Simulation summary

Crystal, Space group, Case, Functional, Calculated E_gap [eV]
changchengite (BiIrS), -, -3.6% strain applied along the [001] axis, HSE06, 1.43
C₂N₂S₂Se, Pnma, +3.6% (001) biaxial strain, EV93, 2.31
Ge2H7NS, Cc, -, evGW0@r²SCAN, 5.01
MnRb₂CsO₄, I4̄2m, external pressure of 1 GPa, ωB97X, 8.97